[r2SCAN] LuTlSe2 [R-3m]: optical dielectric constant = 7.42, wavenumber of the lowest optical phonon at the Γ point = 40 1/cm, highest phonon frequency = 197 1/cm
[PBEsol] Zn5Pt11Pd8 [P4/mmm]: heat of formation = -0.27 eV atom⁻¹
[r2SCAN] Pd3Ac [R-3m]: ρ(300 K) = 46.3 μΩ-cm
[r2SCAN] AuYSi [P-6m2]: phonon-limited resistivity at room temperature along the most conductive direction (r2SCAN) = 29.58 μΩ-cm, ratio of the largest to the smallest principal resistivity calculated with r2SCAN = 1.28, phonon-limited resistivity at 77 K from the Ziman formula (r2SCAN) = 5.62 μΩ-cm, temperature coefficient of resistivity (TCR) due to electron-phonon scattering at room temperature, calculated with r2SCAN = 0.36 % per K, Drude relaxation time at room temperature (r2SCAN) = 7.4 fs, ħω_p (r²SCAN) = 4.56 eV